Computed values

We ran DFT (PBEsol) on Si diffusion along the W Σ13(431)[-111] symmetric tilt GB (bcc) (remark: the same calculation in r2SCAN missed its lab check) and found that its segregation energy from its most stable site in bulk W (negative if bound) is -1.08 eV.